Computed values

crystal; space group; theory; remark; energy relative to the composition-weighted average of Ni₃In and Ni₃Sb in their Pm3̄m forms [meV/atom]
trigonal In₂Ni₉Sb; P3̄m1; PBEsol+SOC; doubtful: it includes the strain energy of another functional's geometry; -23.18